First-principles data

compound  symmetry  system  method  remark  result
WSSe  -  neutral Se vacancy in a sheet, relative to the pure elements, supercell of 36 atoms  MACE-MPA-0+D3(BJ) (machine-learned potential)  -  ΔE_f 2.37 eV
VNbTi2Si8  No. 21  -  MACE-MPA-0 (machine-learned potential)  -  modulus of rigidity (Hill average) 115.9 GPa; Hill-averaged Young's modulus 281.1 GPa; Γ-point frequency of the computational cell's topmost phonon branch 400.7 cm⁻¹; ΔE_mix vs. F222 TiVSi4 and F222 TiNbSi4 -3.853 meV atom⁻¹
Ga4Te2SeS  P3m1  -  PBE+D3(BJ)  doubtful: the cell and its end members may not have kept one structure  ΔE_mix vs. P-6m2 Ga2TeSe and P-6m2 Ga2TeS 1.575 meV atom⁻¹
AuCu3-type Ga3Lu(111) surface  -  7.2 Å thick film  DFT (PBEsol)  -  surface energy per unit area 1.18 J/m²
ordered Si0.5Ge0.25Sn0.25  No. 160  Ga atom occupying a Sn lattice site, 1 out of 7  DFT (PBE)  -  ΔE_sub -0.39 eV
Pb3SiC2  -  neutral Si-on-Pb antisite (next to 1 Si) in a sheet, relative to the pure elements, supercell of 24 atoms  DFT (PBE)  doubtful: it includes the strain energy of another functional's geometry  ΔE_f 0.81 eV
HfTiO4  P-421m  -  LAK  -  calculated smallest valence-to-conduction band gap at the same k-point 2.920 eV
MoSiC2  No. 115  neutral Si-on-Mo antisite, 32-site supercell  DFT (PBEsol)  -  average nearest-neighbor outward relaxation at the defect site -0.109 Å; largest displacement magnitude among host-lattice atoms 0.117 Å